Computed values

| crystal | method | remark | cv (harmonic, 100 K) [J g⁻¹ K⁻¹] | cv (harmonic, 150 K) [J g⁻¹ K⁻¹] | cv (harmonic, 200 K) [J g⁻¹ K⁻¹] | cv (harmonic, 250 K) [J g⁻¹ K⁻¹] | cv (harmonic, 300 K) [J g⁻¹ K⁻¹] | cv (harmonic, 400 K) [J g⁻¹ K⁻¹] |
|---|---|---|---|---|---|---|---|---|
| glassy Si23.8Y15.2O42.1N18.9 | r2SCAN+rVV10 | a learned potential made the glass | 0.205 | 0.319 | 0.413 | 0.489 | 0.550 | 0.638 |